Computed values

Σ3 (774)/(558) [1-10] asymmetric tilt GB in bcc Mo by r2SCAN (remark: not checked against measurements) → work of separation (W_sep) 4.50 J m⁻²
the Σ33 (441)[1-10] symmetric tilt grain boundary in rock-salt MgO by r2SCAN (remark: not checked against measurements) → work of separation (W_sep) 2.03 J m⁻²
Σ17 [1-10](223) STGB of an fcc copper bicrystal by RPBE (remark: not checked against measurements; may depend on the cell's size) → work of separation (W_sep) 1.93 J m⁻²
the bcc W(110) / 12.3 F atoms per nm² / bcc W(110) junction, listed from the bottom up, close-packed rows parallel by r2SCAN (remark: this method missed its lab check; an idealized interface; the parted faces rebuild) → W_sep (weakest cleavage plane) 1.56 J m⁻²
the (33-68)[1-100] symmetric tilt grain boundary in hcp Ru by r2SCAN (remark: not checked against measurements) → work of separation (W_sep) 4.93 J m⁻²
Σ39 (752)[-111] symmetric tilt grain boundary in fcc Ir by r2SCAN (remark: not checked against measurements) → work of separation (W_sep) 4.45 J m⁻²
the Σ13 (320)[001] symmetric tilt grain boundary in diamond-cubic Ge by PBEsol (remark: not checked against measurements) → work of separation (W_sep) 1.68 J m⁻²
(122) twin interface in NiSi (MnP type) by r2SCAN (remark: not checked against measurements; the work of separation may be too high; may not be converged; the cut leaves faces that lie above the crystal's plain ones) → work of separation (W_sep) 2.90 J m⁻²
C11b WSi2 (1 0 11)[010] symmetric tilt grain boundary by RPBE (remark: not checked against measurements) → work of separation (W_sep) 3.00 J m⁻²
(-113) twin boundary in m-HfO2 by r2SCAN (remark: not checked against measurements; may depend on the cell's size) → work of separation (W_sep) 2.01 J m⁻²
the Σ13 (431)[-111] symmetric tilt grain boundary in bcc Nb by r2SCAN (remark: not checked against measurements; the work of separation may be too high; may depend on the cell's size) → work of separation (W_sep) 3.75 J m⁻²
the Σ3 (110)/(114)[1-10] asymmetric tilt grain boundary in fcc Au by PBEsol (remark: not checked against measurements) → work of separation (W_sep) 2.09 J m⁻²
Σ19 (532)[-111] symmetric tilt grain boundary in fcc Ag by PBEsol (remark: not checked against measurements) → work of separation (W_sep) 1.72 J m⁻²
(31-42) twin boundary in hcp zirconium by PBEsol (remark: not checked against measurements; may depend on the cell's size; the boundary is a wide layer) → work of separation (W_sep) 3.15 J m⁻²
CsCl-type NiAl(110) with 3.4 C/nm² at its interface with another CsCl-type NiAl(110), lower layer first, close-packed rows parallel by RPBE (remark: the same calculation in r2SCAN missed its lab check; an idealized interface) → W_sep (weakest cleavage plane) 2.56 J m⁻²
Σ55 (756)[11-2] symmetric tilt grain boundary in fcc Rh by r2SCAN (remark: not checked against measurements) → work of separation (W_sep) 3.67 J m⁻²
C11b MoSi2 (334)[1-10] symmetric tilt grain boundary by r2SCAN (remark: not checked against measurements) → work of separation (W_sep) 2.94 J m⁻²
Σ3 (112)[1-10] symmetric tilt grain boundary in bcc Ta by r2SCAN (remark: not checked against measurements) → work of separation (W_sep) 5.55 J m⁻²
Al3Sc(111)/C/Al3Sc(111) contact (L1_2 leads, 8.1 C atoms/nm²), stack given from the bottom upwards, close-packed rows parallel, two leads in alignment by RPBE (remark: the same calculation in r2SCAN missed its lab check; an idealized interface; a lower structure may exist) → W_sep (weakest cleavage plane) 1.92 J m⁻²
Σ3 (112) twin boundary in B20 CoSi by r2SCAN (remark: not checked against measurements; r2SCAN probably overstates its magnetism) → work of separation (W_sep) 3.60 J m⁻²
Σ11 (441)/(-2-25)[1-10] asymmetric tilt grain boundary in CsCl-type IrAl by PBEsol (remark: not checked against measurements) → work of separation (W_sep) 3.49 J m⁻²
hcp Ru(0001) / 7.3 F atoms per nm² / CsCl-type NiAl(110) junction, bottom → top, 13:7 surface cells, ε_max = 1.1%, close-packed rows ∥ by r2SCAN (remark: this method missed its lab check; an idealized interface; the parted faces rebuild; it has moments that may be an artifact; a lower structure may exist) → W_sep (weakest cleavage plane) 2.21 J m⁻²
Σ59 (553)[1-10] symmetric tilt grain boundary in rock-salt TaC by RPBE (remark: not checked against measurements) → work of separation (W_sep) 4.54 J m⁻²
the Σ5 (740)/(810)[001] asymmetric tilt grain boundary in diamond-cubic Si by PBEsol (remark: not checked against measurements) → work of separation (W_sep) 2.72 J m⁻²
Σ35 (513)[11-2] symmetric tilt grain boundary in rock-salt TiN by PBEsol (remark: not checked against measurements) → work of separation (W_sep) 3.00 J m⁻²
the Σ51 (117)[1-10] symmetric tilt grain boundary in rock-salt ZrN by r2SCAN (remark: not checked against measurements; the cut leaves faces that lie above the crystal's plain ones) → work of separation (W_sep) 2.32 J m⁻²
(111)-oriented CoSi2–F–CoSi2 sandwich with Si-terminated CaF2-structure leads and 8.2 interlayer atoms per nm², stack given from the bottom upwards, close-packed rows parallel, two leads in alignment by RPBE (remark: the same calculation in r2SCAN missed its lab check; an idealized interface; a lower structure may exist) → W_sep (weakest cleavage plane) 0.24 J m⁻²
BCC Mo(110)/FCC Cu(111) contact with 15.5 × 10¹⁴ atoms/cm² of interfacial oxygen, bottom layer named first, 11:14 surface-cell coincidence, residual strain ≤ 1.7%, close-packed rows at 4° to those of the preceding crystal by RPBE (remark: the same calculation in r2SCAN missed its lab check; an idealized interface; the parted faces rebuild) → W_sep (weakest cleavage plane) 0.45 J m⁻²
the Σ25 (710)[001] symmetric tilt grain boundary in β-Sn by PBEsol (remark: not checked against measurements; a lower structure may exist; the cut leaves faces that lie above the crystal's plain ones; may depend on the cell's size; the boundary is a wide layer) → work of separation (W_sep) 0.92 J m⁻²
interlayer of chlorine (8.2 atoms/nm²) sandwiched between the Al-terminated and Al2-terminated (110) surfaces of θ-phase CuAl2, lower layer first, close-packed rows parallel by PBEsol (remark: the same calculation in r2SCAN missed its lab check; an idealized interface; a small or negative work is unsure) → W_sep (weakest cleavage plane) 0.01 J m⁻²
Σ29 (520)[001] symmetric tilt grain boundary in CsCl-type RuAl by PBEsol (remark: not checked against measurements; a lower structure may exist) → work of separation (W_sep) 3.95 J m⁻²